Relaxed structures from a DFT study of an S vacancy near the interface of amorphous HfO2 on monolayer MoS2

They can include metastable forms and reference structures, such as a clean host or a free molecule. Learned potentials proposed many of the starting structures, and made any amorphous part.

A periodic cell (H8Hf46Mo16O96S31, charge +2), relaxed in HSE06+D3(BJ):
197
Lattice="12.6898 0 0 0 10.9897 0 0 0 19.6023" pbc="T T T"
S 7.616 1.286 1.542
S 6.013 4.064 1.544
S 1.314 1.279 1.566
S 4.454 1.309 1.564
S 10.824 1.305 1.599
S 12.426 4.047 1.578
S 2.906 4.059 1.583
S 9.227 4.051 1.565
S 1.32 6.803 1.6
S 4.451 6.822 1.618
S 7.622 6.819 1.571
S 10.827 6.801 1.562
S 2.88 9.581 1.572
S 6.058 9.579 1.578
S 9.229 9.569 1.605
S 12.425 9.555 1.578
Mo 2.902 0.413 3.104
Mo 6.024 0.414 3.085
Mo 9.21 0.408 3.113
Mo 12.413 0.387 3.131
Mo 1.325 3.116 3.118
Mo 4.467 3.112 3.087
Mo 7.607 3.134 3.068
Mo 10.82 3.151 3.108
Mo 2.891 5.879 3.149
Mo 6.051 5.89 3.113
Mo 9.216 5.894 3.085
Mo 12.407 5.882 3.109
Mo 1.313 8.634 3.129
Mo 7.623 8.643 3.119
Mo 10.833 8.633 3.101
Mo 4.465 8.669 3.124
S 1.354 1.304 4.636
S 7.575 1.333 4.617
S 10.8 1.324 4.634
S 2.923 3.985 4.645
S 6.035 4.013 4.61
S 9.202 4.061 4.615
S 12.41 4.056 4.639
S 7.641 6.804 4.634
S 10.799 6.79 4.618
S 9.233 9.541 4.607
S 12.41 9.539 4.632
S 2.911 9.6 4.641
S 6.027 9.615 4.643
S 1.298 6.791 4.655
S 4.486 6.816 4.656
H 9.114 10.128 6.709
O 2.443 2.023 7.141
H 9.087 3.434 7.148
H 11.143 7.444 7.134
O 11.858 10.666 7.205
O 12.069 2.581 7.263
O 12.08 7.539 7.325
O 9.133 10.855 7.333
H 6.307 5.464 7.454
O 6.737 6.333 7.516
Hf 10.728 1.222 7.589
O 1.591 4.793 7.564
O 3.613 6.665 7.59
O 5.315 3.927 7.761
O 4.288 9.834 7.787
O 8.996 2.821 7.89
O 1.881 9.811 7.901
O 5.148 1.125 8.221
Hf 3.071 0.543 8.289
Hf 1.034 2.886 8.299
Hf 3.589 4.778 8.273
O 10.993 5.037 8.3
Hf 12.634 9.313 8.381
Hf 0.086 5.848 8.545
O 7.55 9.027 8.459
Hf 3.229 8.265 8.603
Hf 6.562 2.621 8.657
Hf 5.957 10.256 8.829
O 1.262 7.562 9.008
O 7.481 0.713 9.231
Hf 7.197 7.097 9.241
O 1.033 1.148 9.261
O 9.091 6.456 9.416
O 10.684 8.863 9.369
Hf 9.086 10.088 9.408
O 10.492 0.711 9.461
O 2.944 3.233 9.528
O 7.484 4.389 9.535
O 5.281 8.12 9.537
Hf 9.609 4.434 9.591
O 0.537 4.282 9.836
O 3.706 5.561 10.148
O 3.148 0.19 10.287
O 0.424 9.741 10.32
O 12.201 6.573 10.425
O 5.932 2.569 10.513
O 11.099 3.213 10.56
O 3.039 8.304 10.716
O 8.444 8.569 10.832
O 5.777 10.603 10.757
Hf 10.213 7.374 10.922
O 8.543 2.668 11.026
O 6.479 6.243 11.041
Hf 1.153 0.549 11.164
Hf 0.867 7.981 11.151
Hf 10.299 1.599 11.331
Hf 4.606 7.009 11.27
O 8.865 10.961 11.303
Hf 7.09 1.093 11.422
Hf 2.964 3.995 11.439
O 10.265 5.368 11.352
Hf 6.852 4.188 11.545
Hf 12.205 4.691 11.612
Hf 4.031 10.232 11.842
O 1.521 5.408 11.935
O 1.801 2.32 12.065
O 11.639 8.292 12.099
O 12.047 0.793 12.191
O 4.898 4.27 12.275
O 5.206 8.628 12.462
O 2.062 10.266 12.454
Hf 8.277 9.334 12.751
O 4.555 0.671 13.016
O 6.865 2.462 13.035
O 8.193 4.716 13.032
O 9.287 7.431 12.974
O 1.52 7.899 12.997
O 3.772 6.562 13.118
O 7.133 10.903 13.162
O 9.819 1.724 13.304
O 12.322 3.603 13.342
O 9.967 9.863 13.518
O 12.208 6.176 13.623
O 2.803 4.039 13.657
Hf 1.798 6.09 13.954
Hf 11.075 7.976 14.033
Hf 11.199 0.385 14.131
Hf 1.337 2.619 14.118
O 6.039 5.99 14.192
Hf 8.556 3.06 14.275
Hf 5.031 7.774 14.307
Hf 5.911 0.938 14.422
Hf 4.656 4.503 14.424
Hf 8.074 6.327 14.392
O 7.195 8.355 14.374
Hf 1.618 9.474 14.353
O 12.274 9.617 14.518
O 1.717 0.561 14.647
O 3.576 9.136 14.809
O 4.814 2.546 15.135
Hf 11.591 4.815 15.148
O 10.022 6.222 15.12
O 12.468 1.787 15.338
O 0.956 4.579 15.292
O 1.383 7.558 15.341
O 10.209 3.312 15.446
O 7.542 1.827 15.523
O 7.846 4.581 15.518
O 3.449 5.847 15.455
O 5.723 10.354 15.653
O 10.209 0.574 15.813
O 9.991 8.75 15.879
O 2.286 2.614 16.09
O 5.252 7.848 16.342
O 12.019 6.56 16.401
O 7.867 7 16.484
Hf 7.071 8.961 16.542
O 5.309 4.553 16.607
O 1.67 9.699 16.616
Hf 1.304 0.745 16.693
Hf 3.899 9.536 16.82
Hf 11.253 2.119 17.02
Hf 4.254 2.477 17.089
O 11.862 4.106 17.141
Hf 10.216 7.148 17.097
Hf 0.859 7.745 17.212
O 8.103 10.549 17.183
O 3.357 0.557 17.294
Hf 1.247 4.006 17.262
Hf 7.215 5.121 17.32
Hf 10.298 10.213 17.34
O 12.099 0.158 17.414
Hf 3.82 6.006 17.422
Hf 7.775 1.592 17.483
O 1.658 5.94 17.844
O 3.084 7.939 17.796
O 5.83 1.594 17.924
O 11.682 8.475 17.933
O 0.58 2.242 18.005
O 3.272 4.015 18.047
O 7.82 3.479 18.148
O 5.658 9.5 18.13
O 9.767 1.326 18.198
O 9.202 5.699 18.237
O 9.08 8.555 18.296
H 5.84 10.403 18.425
H 9.581 4.869 18.533
O 5.678 6.17 18.537
H 5.833 7.065 18.85
H 9.026 8.366 19.231

A periodic cell (H16Hf92Mo32O192S63, charge +1, net moment 1 μB), relaxed in HSE06+D3(BJ):
395
Lattice="12.6898 10.9897 0 -12.6898 10.9897 0 0 0 19.6023" pbc="T T T"
S 1.306 1.319 1.529
S -3.437 4.09 1.549
S -0.253 4.083 1.548
S -1.848 6.835 1.525
S -5.044 6.855 1.535
S 7.628 6.851 1.54
S -9.815 9.62 1.521
S -6.61 9.618 1.54
S -0.255 9.604 1.532
S -5.053 12.315 1.514
S 7.637 12.346 1.548
S -6.666 15.1 1.521
S -3.458 15.072 1.548
S -1.869 17.824 1.527
S 1.307 17.836 1.546
S -0.27 20.59 1.532
S 2.912 4.108 1.551
S 1.327 6.845 1.55
S 4.457 6.866 1.588
S -3.445 9.613 1.566
S 2.905 9.611 1.563
S 6.048 9.607 1.579
S 9.23 9.615 1.566
S -8.228 12.344 1.592
S -1.859 12.345 1.572
S 1.307 12.343 1.569
S 10.832 12.343 1.569
S 4.463 12.35 1.571
S -0.275 15.079 1.556
S 2.882 15.089 1.582
S 6.051 15.094 1.551
S 4.457 17.864 1.574
Mo -0.275 0.423 3.098
Mo -1.849 3.189 3.095
Mo 1.34 3.155 3.086
Mo -6.626 5.946 3.08
Mo -3.451 5.936 3.063
Mo -0.262 5.924 3.075
Mo 2.893 5.926 3.113
Mo 6.056 5.93 3.091
Mo -8.214 8.726 3.08
Mo -5.047 8.679 3.082
Mo -1.84 8.669 3.058
Mo 1.317 8.676 3.082
Mo 4.474 8.689 3.118
Mo 7.635 8.675 3.086
Mo -9.82 11.418 3.066
Mo -6.625 11.426 3.057
Mo -3.468 11.436 3.09
Mo -0.277 11.416 3.1
Mo 2.884 11.433 3.116
Mo 6.056 11.436 3.104
Mo 9.226 11.439 3.09
Mo -8.212 14.184 3.066
Mo -5.079 14.156 3.053
Mo -1.87 14.18 3.099
Mo 1.299 14.172 3.117
Mo 4.476 14.183 3.106
Mo 7.649 14.184 3.076
Mo -3.472 16.92 3.064
Mo -0.282 16.921 3.079
Mo 2.886 16.932 3.101
Mo -1.855 19.659 3.06
Mo 1.309 19.668 3.078
S 1.334 1.331 4.613
S -3.45 4.116 4.614
S -0.25 4.101 4.616
S 2.925 4.056 4.628
S -1.866 6.838 4.59
S 1.306 6.845 4.631
S 4.485 6.847 4.643
S 7.65 6.845 4.617
S -5.034 6.851 4.611
S -9.79 9.629 4.612
S -6.641 9.637 4.619
S -3.437 9.568 4.579
S -0.267 9.57 4.604
S 2.881 9.593 4.646
S 6.07 9.601 4.649
S 9.242 9.572 4.582
S -5.095 12.35 4.607
S -1.887 12.342 4.629
S 1.285 12.332 4.644
S 10.811 12.343 4.626
S 4.475 12.353 4.649
S 7.642 12.363 4.629
S -6.646 15.057 4.603
S -3.49 15.089 4.604
S -0.29 15.109 4.634
S 2.898 15.102 4.649
S 6.074 15.11 4.621
S -1.887 17.829 4.592
S 1.302 17.841 4.627
S 4.485 17.869 4.619
S -0.276 20.556 4.601
H -3.626 10.118 6.682
H 9.051 10.127 6.682
H -1.46 7.44 7.003
H -1.467 18.428 7.004
H -3.658 3.415 7.141
H -3.666 14.406 7.141
O -0.817 10.668 7.249
O 11.882 10.671 7.247
O -10.223 13.012 7.191
O 2.471 13.034 7.209
O -0.627 2.578 7.315
O -0.569 7.529 7.349
O -3.557 10.81 7.343
O 9.145 10.81 7.349
O -0.637 13.568 7.319
O -0.575 18.517 7.348
H 6.29 16.435 7.449
O -5.97 6.309 7.547
H -6.395 16.432 7.462
O 1.596 4.777 7.599
O 6.719 6.31 7.553
O 3.622 6.644 7.636
Hf -1.974 12.196 7.555
Hf 10.723 12.196 7.558
O 1.581 15.769 7.606
O 3.618 17.624 7.633
O -8.399 9.811 7.811
O 4.29 9.822 7.816
O -7.372 14.893 7.789
O 5.315 14.891 7.796
O -10.803 9.791 7.936
O 1.886 9.8 7.945
O -3.741 13.807 7.897
O 8.961 13.812 7.902
O -7.534 12.092 8.238
Hf 1.04 2.869 8.319
Hf 3.59 4.757 8.29
O -1.69 5.024 8.325
Hf -9.615 11.514 8.307
Hf 3.077 11.525 8.312
O 5.155 12.099 8.253
Hf 1.028 13.86 8.326
Hf 3.582 15.735 8.285
O -1.698 16.011 8.328
Hf -0.049 9.303 8.395
Hf -0.05 20.289 8.393
O -5.142 9 8.478
O 7.55 9.005 8.479
Hf 0.091 5.835 8.557
Hf -9.458 8.241 8.622
Hf 3.232 8.252 8.622
Hf 0.083 16.825 8.561
Hf -6.118 13.593 8.661
Hf 6.573 13.597 8.662
Hf -6.73 10.233 8.841
Hf 5.962 10.239 8.842
O 1.272 7.54 9.043
O 1.269 18.528 9.043
O -5.208 11.677 9.245
O 7.485 11.68 9.245
O 1.047 1.132 9.287
Hf -5.497 7.069 9.255
Hf 7.194 7.077 9.258
O 1.04 12.122 9.29
O -3.597 6.441 9.428
O -1.999 8.853 9.394
Hf -3.6 10.071 9.404
Hf 9.092 10.073 9.405
O -2.23 11.709 9.445
O 10.467 11.708 9.447
O -3.601 17.43 9.433
O -1.998 19.841 9.394
O 2.952 3.223 9.569
Hf -3.081 4.418 9.597
O -7.407 8.099 9.561
O 5.284 8.105 9.562
O 2.945 14.211 9.577
O -5.21 15.37 9.559
Hf -3.085 15.407 9.603
O 7.483 15.375 9.559
O 0.543 4.267 9.864
O 0.535 15.257 9.869
O 3.708 5.547 10.175
O 3.706 16.534 10.17
O 0.427 9.726 10.344
O -9.534 11.168 10.31
O 3.154 11.175 10.315
O 0.427 20.716 10.341
O -0.49 6.557 10.44
O -0.492 17.548 10.445
O -6.751 13.536 10.523
O 5.943 13.54 10.525
O -1.591 3.202 10.577
O -1.596 14.191 10.582
O 3.044 8.298 10.739
O 3.044 19.283 10.74
O -4.244 8.55 10.846
O 8.445 8.552 10.847
O -6.912 10.581 10.772
O 5.779 10.585 10.774
Hf -2.476 7.36 10.929
Hf -2.477 18.35 10.932
O -4.147 13.637 11.031
O 8.546 13.639 11.031
O -6.209 6.226 11.068
O 6.479 6.227 11.067
Hf 0.868 7.964 11.166
Hf -11.528 11.523 11.18
Hf 1.161 11.524 11.183
Hf 0.867 18.954 11.167
Hf 4.609 6.996 11.285
O -3.823 10.938 11.309
O 8.869 10.941 11.311
Hf -2.392 12.566 11.325
Hf 10.3 12.569 11.325
Hf 4.608 17.979 11.284
O -2.427 5.354 11.364
Hf -5.595 12.061 11.427
Hf 7.097 12.063 11.428
O -2.429 16.344 11.368
Hf 2.962 3.989 11.457
Hf 2.963 14.978 11.46
Hf -0.488 4.679 11.621
Hf -5.842 15.155 11.556
Hf 6.851 15.157 11.557
Hf -0.49 15.669 11.627
Hf -8.657 10.208 11.855
Hf 4.033 10.214 11.857
O 1.516 5.401 11.957
O 1.515 16.389 11.96
O 1.801 2.303 12.088
O -1.05 8.272 12.114
O 1.8 13.293 12.093
O -1.051 19.264 12.116
O -0.643 0.777 12.192
O -0.646 11.766 12.193
O 4.897 4.241 12.294
O 4.899 15.234 12.295
O -7.48 8.609 12.481
O 5.209 8.613 12.483
O -10.626 10.245 12.472
O 2.066 10.248 12.475
Hf -4.415 9.312 12.759
Hf 8.275 9.314 12.76
O -4.492 4.694 13.038
O -3.404 7.412 12.986
O 1.522 7.885 13.015
O -8.139 11.634 13.037
O 4.552 11.636 13.041
O -5.823 13.428 13.043
O 6.869 13.429 13.045
O -4.496 15.683 13.038
O -3.404 18.402 12.986
O 1.521 18.873 13.015
O 3.771 6.545 13.128
O 3.77 17.533 13.129
O -5.555 10.884 13.172
O 7.135 10.885 13.174
O -2.873 12.694 13.303
O 9.82 12.696 13.303
O -0.368 3.593 13.356
O -0.369 14.582 13.36
O -2.724 9.845 13.519
O 9.966 9.845 13.521
O -0.482 6.165 13.646
O -0.484 17.154 13.645
O 2.798 4.028 13.678
O 2.799 15.017 13.682
Hf 1.796 6.077 13.972
Hf -1.621 7.959 14.045
Hf 1.797 17.066 13.973
Hf -1.62 18.948 14.047
Hf 1.333 2.605 14.131
Hf -1.493 11.359 14.131
Hf 11.198 11.358 14.13
Hf 1.333 13.595 14.134
O -6.651 5.972 14.196
O 6.037 5.971 14.197
Hf -7.66 7.754 14.324
Hf 5.03 7.755 14.324
Hf -4.137 14.026 14.281
Hf 8.554 14.026 14.282
Hf 4.654 4.485 14.439
Hf -4.617 6.306 14.399
O -5.496 8.333 14.385
O 7.194 8.332 14.384
Hf 1.614 9.457 14.371
Hf -6.778 11.902 14.435
Hf 5.914 11.902 14.439
Hf 4.655 15.475 14.441
Hf -4.618 17.295 14.399
Hf 1.614 20.446 14.369
O -0.42 9.601 14.525
O -0.419 20.591 14.526
O -10.977 11.532 14.658
O 1.712 11.532 14.661
O -9.12 9.111 14.825
O 3.569 9.111 14.828
O -2.669 6.2 15.13
O -7.882 13.51 15.138
O 4.808 13.51 15.14
O -2.67 17.189 15.13
Hf -1.102 4.798 15.164
Hf -1.103 15.787 15.164
O -0.227 1.77 15.339
O 0.954 4.566 15.309
O -0.229 12.758 15.34
O 0.954 15.556 15.311
O -2.482 3.292 15.45
O 1.365 7.543 15.36
O -2.484 14.282 15.45
O 1.367 18.533 15.359
O -4.851 4.556 15.515
O 3.45 5.844 15.463
O -5.151 12.799 15.534
O 7.542 12.798 15.535
O -4.852 15.545 15.516
O 3.453 16.836 15.464
O -6.97 10.326 15.656
O 5.72 10.325 15.66
O -2.484 11.54 15.807
O 10.208 11.539 15.807
O -2.711 8.726 15.875
O 9.98 8.725 15.876
O 2.279 2.596 16.097
O 2.277 13.585 16.1
O -0.678 6.534 16.431
O -7.437 7.829 16.355
O 5.252 7.826 16.354
O -0.679 17.527 16.427
O -4.826 6.968 16.48
O 7.864 6.968 16.481
Hf -5.617 8.929 16.566
Hf 7.074 8.929 16.567
O -11.028 9.682 16.629
O 1.66 9.681 16.631
O -7.388 15.519 16.599
O 5.303 15.52 16.599
Hf -11.393 11.716 16.702
Hf 1.296 11.716 16.705
Hf -8.79 9.518 16.833
Hf 3.901 9.519 16.836
Hf -1.444 2.096 17.025
Hf -1.444 13.087 17.026
O -0.833 4.082 17.148
Hf -2.485 7.131 17.108
Hf -8.442 13.449 17.092
Hf 4.247 13.449 17.096
O -0.835 15.074 17.148
Hf -2.485 18.12 17.109
Hf 0.848 7.729 17.232
O -4.595 10.536 17.166
O 8.097 10.535 17.165
Hf 0.848 18.719 17.232
Hf 1.241 3.988 17.277
Hf -5.472 5.093 17.326
Hf -2.405 10.198 17.341
Hf 10.286 10.198 17.341
O -9.339 11.529 17.296
O 3.352 11.528 17.295
Hf 1.241 14.978 17.28
Hf -5.475 16.084 17.325
Hf 3.816 5.992 17.434
O -0.601 11.129 17.409
O 12.092 11.128 17.408
Hf 3.816 16.981 17.437
Hf -4.925 12.56 17.497
Hf 7.765 12.559 17.5
O 1.655 5.923 17.843
O 3.076 7.92 17.794
O 1.653 16.915 17.843
O 3.077 18.911 17.797
O -1.035 8.468 17.927
O -6.873 12.563 17.924
O 5.819 12.569 17.919
O -1.034 19.457 17.929
O 0.572 2.219 18.005
O 3.266 3.998 18.041
O 0.567 13.21 18.003
O 3.265 14.991 18.04
O -7.037 9.489 18.13
O 5.658 9.469 18.134
O -4.874 14.444 18.145
O 7.83 14.443 18.138
O -3.5 5.676 18.224
O -2.933 12.29 18.183
O 9.762 12.283 18.184
O -3.5 16.661 18.221
O -3.659 8.536 18.269
O 9.034 8.535 18.27
H -6.858 10.385 18.444
O -7.01 6.111 18.52
O 5.677 6.118 18.521
H 5.841 10.351 18.483
H -3.128 4.877 18.604
H -3.127 15.862 18.599
H -6.847 6.924 19.003
H 5.839 6.947 18.977
H -3.751 8.398 19.212
H 8.945 8.41 19.215

A periodic cell (H16Hf92Mo32O192S63), relaxed in HSE06+D3(BJ):
395
Lattice="12.6898 10.9897 0 -12.6898 10.9897 0 0 0 19.6023" pbc="T T T"
S 1.289 1.341 1.52
S -0.297 4.103 1.542
S 2.88 4.107 1.536
S -5.079 6.875 1.532
S -1.887 6.853 1.526
S 1.291 6.856 1.544
S 7.601 6.862 1.536
S -9.833 9.648 1.505
S -6.655 9.647 1.528
S -0.292 9.621 1.534
S -5.096 12.337 1.505
S -8.259 12.361 1.482
S -6.696 15.1 1.508
S -3.476 15.092 1.543
S -1.893 17.842 1.527
S 1.28 17.857 1.54
S -0.297 20.613 1.525
S -3.471 4.107 1.554
S 4.426 6.875 1.575
S -3.482 9.635 1.56
S 2.871 9.622 1.561
S 6.02 9.619 1.579
S 9.203 9.631 1.566
S -1.894 12.362 1.577
S 1.273 12.355 1.573
S 4.432 12.36 1.572
S 7.611 12.359 1.552
S 10.806 12.361 1.574
S -0.302 15.096 1.558
S 2.851 15.098 1.58
S 6.022 15.103 1.551
S 4.426 17.871 1.559
Mo -9.791 11.468 3.031
Mo -6.713 11.478 3.025
Mo -8.243 14.135 3.029
Mo -5.105 14.175 3.039
Mo -0.289 0.44 3.089
Mo -1.881 3.207 3.099
Mo 1.305 3.174 3.071
Mo -0.297 5.94 3.071
Mo 2.868 5.928 3.093
Mo 6.019 5.932 3.075
Mo -6.66 5.962 3.074
Mo -3.49 5.956 3.065
Mo -8.245 8.739 3.06
Mo -5.089 8.709 3.068
Mo -1.881 8.689 3.057
Mo 1.283 8.684 3.079
Mo 4.444 8.695 3.111
Mo 7.606 8.684 3.084
Mo -0.313 11.431 3.103
Mo 2.852 11.443 3.116
Mo 6.028 11.447 3.105
Mo -3.515 11.453 3.083
Mo 9.201 11.453 3.094
Mo -1.9 14.198 3.102
Mo 1.269 14.186 3.118
Mo 4.446 14.194 3.105
Mo 7.618 14.197 3.08
Mo -3.498 16.935 3.062
Mo -0.305 16.941 3.077
Mo 2.858 16.948 3.093
Mo -1.878 19.679 3.056
Mo 1.288 19.699 3.062
S 1.344 1.355 4.596
S 2.907 4.039 4.607
S -3.484 4.135 4.617
S -0.276 4.117 4.611
S 1.284 6.846 4.622
S 4.453 6.845 4.632
S 7.611 6.846 4.609
S -5.077 6.883 4.604
S -1.901 6.858 4.589
S -3.487 9.589 4.574
S -0.302 9.58 4.601
S 2.85 9.598 4.641
S 6.039 9.606 4.646
S 9.215 9.582 4.58
S -9.794 9.673 4.593
S -6.698 9.682 4.599
S 1.253 12.344 4.644
S -5.167 12.375 4.593
S -1.934 12.356 4.63
S 4.445 12.363 4.648
S 7.614 12.374 4.631
S 10.797 12.356 4.628
S -6.689 15.038 4.584
S -3.524 15.104 4.6
S -0.317 15.13 4.633
S 2.869 15.12 4.645
S 6.041 15.127 4.618
S -1.912 17.849 4.59
S 1.283 17.874 4.618
S 4.453 17.89 4.607
S -0.289 20.578 4.594
H -3.654 10.123 6.672
H 9.037 10.126 6.674
H -1.422 7.442 6.951
H -1.427 18.429 6.953
H -3.67 3.411 7.136
H -3.679 14.4 7.134
O -10.213 13.022 7.212
O 2.477 13.033 7.217
O -0.631 2.58 7.331
O -0.552 7.528 7.349
O -0.805 10.673 7.257
O 11.89 10.673 7.256
O -3.548 10.796 7.348
O -0.635 13.568 7.33
O -0.556 18.515 7.349
O 9.149 10.798 7.351
H 6.293 16.43 7.449
Hf -1.974 12.193 7.54
Hf 10.723 12.194 7.543
H -6.396 16.43 7.455
O 1.595 4.776 7.609
O -5.968 6.302 7.556
O 6.718 6.306 7.56
O 3.626 6.637 7.647
O 1.587 15.764 7.613
O 3.626 17.617 7.643
O -8.394 9.807 7.819
O 4.295 9.817 7.82
O -7.368 14.89 7.8
O 5.32 14.884 7.801
O -10.797 9.788 7.945
O -3.745 13.81 7.898
O 8.953 13.813 7.902
O 1.892 9.797 7.953
O -7.528 12.09 8.246
Hf 1.04 2.866 8.326
Hf 3.591 4.748 8.291
O -1.687 5.022 8.33
Hf -9.608 11.513 8.307
Hf 3.083 11.522 8.314
O 5.161 12.094 8.256
Hf 1.031 13.857 8.33
Hf 3.587 15.729 8.287
O -1.69 16.009 8.332
Hf -0.043 9.301 8.396
Hf -0.043 20.288 8.393
O -5.137 8.995 8.482
O 7.554 8.999 8.482
Hf 0.094 5.834 8.559
Hf -9.452 8.238 8.624
Hf 3.237 8.247 8.626
Hf 0.09 16.823 8.56
Hf -6.112 13.591 8.657
Hf 6.581 13.593 8.661
Hf -6.723 10.231 8.841
Hf 5.967 10.234 8.843
O 1.277 7.537 9.051
O 1.276 18.523 9.05
O -5.202 11.672 9.246
O 7.49 11.674 9.247
O 1.05 1.129 9.293
Hf -5.492 7.065 9.258
Hf 7.199 7.071 9.26
O 1.048 12.119 9.295
O -3.593 6.437 9.432
O -1.99 8.851 9.399
Hf -3.593 10.067 9.4
Hf 9.098 10.069 9.401
O -2.232 11.712 9.436
O 10.462 11.711 9.438
O -3.594 17.426 9.434
O -1.991 19.839 9.399
O 2.956 3.222 9.581
Hf -3.077 4.414 9.598
O -7.401 8.093 9.565
O 5.29 8.102 9.567
O 2.953 14.207 9.584
O -5.204 15.369 9.563
Hf -3.079 15.402 9.601
O 7.487 15.372 9.564
O 0.546 4.266 9.872
O 0.543 15.255 9.874
O 3.713 5.544 10.179
O 3.713 16.529 10.175
O 0.433 9.723 10.348
O -9.528 11.168 10.313
O 3.162 11.172 10.318
O 0.433 20.712 10.344
O -0.485 6.555 10.444
O -0.486 17.545 10.446
O -6.741 13.532 10.523
O 5.951 13.534 10.526
O -1.587 3.2 10.581
O -1.589 14.189 10.583
O 3.051 8.296 10.743
O 3.051 19.281 10.742
O -4.238 8.546 10.849
O 8.451 8.547 10.849
O -6.906 10.576 10.773
O 5.785 10.579 10.776
Hf -2.471 7.357 10.93
Hf -2.471 18.347 10.931
O -4.139 13.633 11.03
O 8.552 13.634 11.031
O -6.203 6.222 11.073
O 6.485 6.223 11.071
Hf 0.873 7.961 11.168
Hf -11.52 11.519 11.182
Hf 1.169 11.52 11.185
Hf 0.873 18.951 11.168
Hf 4.615 6.992 11.286
O -3.815 10.934 11.309
O 8.875 10.935 11.31
Hf -2.385 12.561 11.319
Hf 10.306 12.563 11.32
Hf 4.614 17.975 11.286
O -2.423 5.351 11.367
Hf -5.587 12.057 11.424
Hf 7.104 12.058 11.427
O -2.423 16.341 11.368
Hf 2.968 3.989 11.461
Hf 2.969 14.976 11.462
Hf -0.483 4.677 11.624
Hf -5.836 15.15 11.557
Hf 6.856 15.151 11.559
Hf -0.484 15.667 11.627
Hf -8.651 10.204 11.855
Hf 4.04 10.208 11.859
O 1.52 5.4 11.962
O 1.521 16.386 11.964
O 1.807 2.299 12.094
O -1.044 8.269 12.117
O 1.807 13.289 12.096
O -1.045 19.259 12.118
O -0.638 0.773 12.19
O -0.639 11.763 12.19
O -7.786 15.224 12.297
O 4.905 15.227 12.298
O -7.473 8.606 12.483
O 5.216 8.608 12.486
O -10.618 10.24 12.474
O 2.073 10.244 12.478
Hf -4.409 9.308 12.759
Hf 8.28 9.309 12.761
O -4.486 4.689 13.038
O -3.397 7.408 12.988
O 1.529 7.882 13.018
O -8.132 11.628 13.039
O 4.559 11.63 13.043
O -5.814 13.423 13.043
O 6.876 13.424 13.046
O -4.488 15.678 13.037
O -3.398 18.397 12.987
O 1.527 18.869 13.018
O 3.777 6.54 13.128
O 3.777 17.53 13.131
O -5.548 10.879 13.171
O 7.142 10.88 13.174
O -2.865 12.691 13.3
O 9.825 12.691 13.3
O -0.362 3.591 13.359
O -0.362 14.579 13.361
O -2.717 9.841 13.519
O 9.972 9.841 13.519
O -0.478 17.151 13.649
O 2.804 4.026 13.683
O -0.476 6.163 13.651
O 2.806 15.014 13.685
Hf 1.802 6.074 13.975
Hf -1.615 7.956 14.047
Hf 1.803 17.062 13.976
Hf -1.615 18.944 14.048
Hf 1.338 2.602 14.133
Hf -1.487 11.356 14.128
Hf 11.203 11.355 14.128
Hf 1.339 13.592 14.136
O -6.645 5.968 14.196
O 6.044 5.967 14.194
Hf 5.036 7.749 14.326
Hf -7.652 7.751 14.325
Hf -4.129 14.02 14.279
Hf 8.561 14.02 14.282
Hf 4.66 4.482 14.441
Hf -4.61 6.301 14.399
O -5.488 8.327 14.384
O 7.2 8.327 14.385
Hf 1.621 9.453 14.374
Hf -6.77 11.896 14.436
Hf 5.921 11.897 14.441
Hf 4.661 15.472 14.444
Hf -4.611 17.29 14.398
Hf 1.619 20.441 14.371
O -0.413 9.599 14.523
O -0.414 20.587 14.524
O -10.972 11.527 14.657
O 1.72 11.529 14.662
O -9.117 9.103 14.826
O 3.575 9.105 14.83
O -2.662 6.196 15.132
O -7.877 13.505 15.136
O 4.814 13.505 15.14
O -2.663 17.184 15.131
Hf -1.096 4.794 15.168
Hf -1.096 15.783 15.167
O -0.223 1.765 15.336
O 0.961 4.564 15.312
O -0.222 12.754 15.338
O 0.96 15.552 15.313
O -2.476 3.288 15.449
O 1.367 7.54 15.363
O -2.477 14.277 15.448
O 1.368 18.528 15.362
O -4.846 4.551 15.513
O 3.46 5.847 15.462
O -5.141 12.792 15.531
O 7.549 12.793 15.536
O -4.846 15.54 15.513
O 3.458 16.832 15.466
O -6.964 10.315 15.649
O 5.726 10.319 15.659
O -2.476 11.534 15.804
O 10.213 11.534 15.803
O -2.7 8.719 15.873
O 9.986 8.719 15.874
O 2.282 2.591 16.096
O 2.283 13.582 16.1
O -0.672 6.527 16.437
O -7.432 7.821 16.355
O 5.259 7.822 16.354
O -0.674 17.519 16.434
O -4.819 6.962 16.479
O 7.871 6.961 16.479
Hf -5.611 8.921 16.57
Hf 7.081 8.92 16.572
O -11.024 9.677 16.629
O 1.667 9.678 16.631
O -7.381 15.516 16.592
O 5.31 15.516 16.594
Hf -11.388 11.711 16.701
Hf 1.304 11.712 16.705
Hf -8.784 9.513 16.834
Hf 3.909 9.514 16.838
Hf -1.438 2.091 17.025
Hf -1.437 13.081 17.025
O -0.827 4.077 17.147
Hf -2.478 7.127 17.112
Hf -8.437 13.443 17.09
Hf 4.254 13.446 17.095
O -0.828 15.067 17.148
Hf -2.48 18.116 17.111
Hf 0.855 7.725 17.237
O -4.587 10.53 17.155
O 8.103 10.53 17.159
Hf 0.854 18.715 17.236
Hf 1.248 3.983 17.279
Hf -5.463 5.087 17.327
Hf -2.397 10.194 17.34
Hf 10.291 10.194 17.34
O -9.332 11.523 17.288
O 3.359 11.524 17.293
Hf 1.248 14.973 17.282
Hf -5.466 16.076 17.325
Hf 3.823 5.989 17.437
O -0.592 11.123 17.404
O 12.097 11.123 17.403
Hf 3.823 16.978 17.44
Hf -4.917 12.551 17.497
Hf 7.77 12.552 17.502
O 1.663 5.919 17.842
O 3.081 7.916 17.792
O 1.661 16.91 17.842
O 3.08 18.907 17.792
O -1.029 8.467 17.925
O -6.865 12.556 17.905
O 5.824 12.565 17.916
O -1.031 19.456 17.924
O 0.575 2.213 17.999
O 3.273 3.996 18.032
O 0.574 13.204 18.001
O 3.272 14.987 18.038
O -7.03 9.481 18.123
O 5.665 9.464 18.133
O -4.859 14.435 18.133
O 7.838 14.436 18.133
O -3.495 5.669 18.219
O -2.923 12.276 18.178
O 9.767 12.275 18.179
O -3.497 16.657 18.218
O -3.653 8.534 18.266
O 9.035 8.532 18.266
O -7.002 6.094 18.515
O 5.684 6.099 18.515
H 5.846 10.34 18.495
H -6.853 10.369 18.46
H -3.124 4.881 18.623
H -3.126 15.871 18.625
H 5.847 6.886 19.04
H -6.839 6.865 19.062
H -3.745 8.418 19.212
H 8.941 8.419 19.213
